With a mean-field microkinetic model on RPBE//rev-vdW-DF2 (worse than guessing on published processes), we obtain for Ti₅Si₃ thermal ALD with alternating TiI₄ and SiH₃CH₃ pulses, TiI₄ first, on Ti₅Si₃(0001) with mixed Si–Ti termination (doses: 10 Pa for 2 s then 100 Pa for 10 s, with 5 s purges) (remark: this model missed its lab check; saturation is unsure, as dense layers rebuild the surface; no growth of Ti5Si3; that may be false, as this functional puts deposition too far uphill) a net Si GPC at 100 °C of 0.00 atoms/nm², a net Ti GPC at 100 °C of 0.00 atoms/nm², a net Si GPC at 200 °C of -0.034 atoms/nm² and a net Ti GPC at 200 °C of -0.057 atoms/nm².
Calculations on thermal ALD of TiSi on Si-terminated TiSi(210) (axes b < c < a) from TiCpCl3, then SiH3N(CH3)2 (doses: 10 Pa for 2 s then 100 Pa for 10 s, with 5 s purges) with a mean-field microkinetic model on RPBE//rev-vdW-DF2 (worse than guessing on published processes) (remark: this model missed its lab check; the model has no sink for the precursor's carbon, so any that stays limits growth; some by-products' volatility is assumed; no growth of TiSi; that may be false, as this functional puts deposition too far uphill) yield a net Si GPC at 400 °C of 0.049 atoms/nm² and a net Ti GPC at 400 °C of 0.025 atoms/nm².
Calculations on thermal ALD of ZrSi₂ on Si-terminated ZrSi₂(021) (axes c < a < b) from ZrBr₄, then SiH₃Cl (doses: 10 Pa for 2 s then 100 Pa for 10 s, with 5 s purges) with a mean-field microkinetic model on rev-vdW-DF2 (worse than guessing on published processes) (remark: this model missed its lab check; some by-products' volatility is assumed; no growth of ZrSi2; that may be false, as this functional puts deposition too far uphill) yield a net Si GPC at 100 °C of 0.00 atoms/nm², a net Zr GPC at 100 °C of 0.00 atoms/nm², a net Si GPC at 200 °C of 0.00 atoms/nm², a net Zr GPC at 200 °C of 0.00 atoms/nm², a net Si GPC at 300 °C of 0.13 atoms/nm² and a net Zr GPC at 300 °C of 0.064 atoms/nm².
With a mean-field microkinetic model on RPBE//rev-vdW-DF2 (worse than guessing on published processes), we obtain for thermal ALD of TiSi2 on Si-terminated C49-TiSi2(021) (axes a < c < b) from Ti(N(CH3)2)2Cl2, then SiHCl3, then H2 (doses: 10 Pa for 2 s then 100 Pa for 10 s then 100 Pa for 10 s, with 5 s purges) (remark: this model missed its lab check; growth from the precursor alone may be false; the model has no sink for the precursor's carbon, so any that stays limits growth; some by-products' volatility is assumed; no growth of TiSi2; that may be false, as this functional puts deposition too far uphill) a net Si GPC at 100 °C of 0.00 atoms/nm², a net Ti GPC at 100 °C of 0.00 atoms/nm², a net Si GPC at 200 °C of 0.00 atoms/nm², a net Ti GPC at 200 °C of 0.00 atoms/nm², a net Si GPC at 300 °C of 0.00 atoms/nm² and a net Ti GPC at 300 °C of 0.00 atoms/nm².